Simulation summary

Crystal; Space group; System; Method; Remark; Result
Ge5Si3; Pmm2; +1.5% uniaxial strain along [100], other dimensions held; MACE-MPA-0 (machine-learned potential); -; "ΔE vs. the undeformed cell 2.125 meV per atom; applied uniaxial stress (σ > 0 for tension) 2.017 GPa"
C2N3Ti5; I4/mmm; -0.5% isotropic strain within the (110) plane; GFN1-xTB (tight binding); -; "ΔE vs. the undeformed cell 0.540 meV per atom; mean biaxial stress (tension positive) -2.297 GPa"
PtCo3GeSi3; Pm; +2.4% biaxial strain in the (001) plane; PBEsol; doubtful: it includes the strain energy of another functional's geometry; ΔE vs. the undeformed cell 23.25 meV per atom
Al3As2GaP2; Pm; -1% isotropic strain within the (001) plane; PBE; -; "ΔE vs. the undeformed cell 2.226 meV per atom; mean biaxial stress (tension positive) -1.591 GPa"
Sc3Co2Ge3; Cmcm; -1% biaxial strain in the (001) plane; MACE-MPA-0 (machine-learned potential); -; "ΔE vs. the undeformed cell 1.919 meV per atom; mean biaxial stress (tension positive) -1.904 GPa"
SrTiO3 (strontium titanate); Amm2; +1.5% axial strain in the [001] direction; r2SCAN; -; "ΔE vs. the undeformed cell 1.890 meV per atom; applied uniaxial stress (σ > 0 for tension) 3.340 GPa"
LaMn2Si2; I4/mmm; +1.5% uniaxial strain along [110]; MACE-MPA-0 (machine-learned potential); -; "ΔE vs. the undeformed cell 1.757 meV per atom; applied uniaxial stress (σ > 0 for tension) 2.119 GPa"
B1 silver chloride; -; +1% isotropic strain within the (001) plane; r2SCAN+D3(BJ); -; "ΔE vs. the undeformed cell 0.811 meV per atom; mean biaxial stress (tension positive) 0.701 GPa"
Al3C3Ti; P6_3/mmc; +2% (0001) biaxial strain, out-of-plane dimension fixed; PBE; -; "ΔE vs. the undeformed cell 13.03 meV per atom; mean biaxial stress (tension positive) 9.028 GPa"
ReW3; Pm-3n; -1.5% isotropic strain within the (001) plane; SevenNet-l3i5 (machine-learned potential); -; "ΔE vs. the undeformed cell 11.96 meV per atom; mean biaxial stress (tension positive) -8.085 GPa"
TiOHCl; Pmm2; +0.8% biaxial strain in the (001) plane; LDA; doubtful; "ΔE vs. the undeformed cell 1.158 meV per atom; mean biaxial stress (tension positive) 2.005 GPa"
Li4Mg2PbSn; R-3m; +1.5% axial strain in the [0001] direction; MACE-MPA-0 (machine-learned potential); -; "ΔE vs. the undeformed cell 0.928 meV per atom; applied uniaxial stress (σ > 0 for tension) 1.001 GPa"
beta-cristobalite silica; I-42d; +1% isotropic strain within the (001) plane; Vashishta (force field); -; "ΔE vs. the undeformed cell 0.361 meV per atom; mean biaxial stress (tension positive) 0.397 GPa"
Al3Ba3Ge2Si; R32; +4.5% (0001) biaxial strain, out-of-plane dimension fixed; PET-MAD-S 1.6 (machine-learned potential); -; "ΔE vs. the undeformed cell 43.95 meV per atom; mean biaxial stress (tension positive) 4.908 GPa"
titanium dioxide(B); C2/m; +1.2% axial strain in the [010] direction; Buckingham (force field); -; "ΔE vs. the undeformed cell 1.553 meV per atom; applied uniaxial stress (σ > 0 for tension) 3.441 GPa"
CdZnSnO4; Pmma; +0.8% biaxial strain in the (001) plane; PBE; -; "ΔE vs. the undeformed cell 0.884 meV per atom; mean biaxial stress (tension positive) 1.411 GPa"
Ge3N8Si2Zr; C2; +1.5% isotropic strain within the (001) plane; PBEsol; -; "ΔE vs. the undeformed cell 5.341 meV per atom; mean biaxial stress (tension positive) 5.076 GPa"
Co3Fe4Ni; Pmm2; +2% isotropic strain within the (010) plane; SevenNet-l3i5 (machine-learned potential); -; "ΔE vs. the undeformed cell 10.23 meV per atom; mean biaxial stress (tension positive) 7.500 GPa"
pyrochlore La2Ti2O7; Fd-3m; +3% biaxial strain in the (110) plane; PET-MAD-S 1.6+D3(BJ) (machine-learned potential); -; "ΔE vs. the undeformed cell 23.17 meV per atom; mean biaxial stress (tension positive) 9.206 GPa"
Ta2Nb4AsP5; Cm; +1% uniaxial strain along [010]; r2SCAN; -; "ΔE vs. the undeformed cell 1.040 meV per atom; applied uniaxial stress (σ > 0 for tension) 2.197 GPa"
InN7Sc6; R-3m; +2.25% axial strain in the [11-20] direction; PBE; -; "ΔE vs. the undeformed cell 6.092 meV per atom; applied uniaxial stress (σ > 0 for tension) 7.442 GPa"
GeSi; Pmma; -1.2% isotropic strain within the (100) plane; MACE-MPA-0 (machine-learned potential); -; "ΔE vs. the undeformed cell 3.293 meV per atom; mean biaxial stress (tension positive) -2.050 GPa"
CdGa4O8Zn; C2/m; +1% isotropic strain within the (001) plane; GFN1-xTB (tight binding); -; "ΔE vs. the undeformed cell 1.196 meV per atom; mean biaxial stress (tension positive) 1.650 GPa"
Fe2HfO6Zn; R3; +0.75% shear, axes [0001] and [11-20]; PBE; -; "ΔE vs. the undeformed cell 0.089 meV per atom; shear stress σs 0.307 GPa"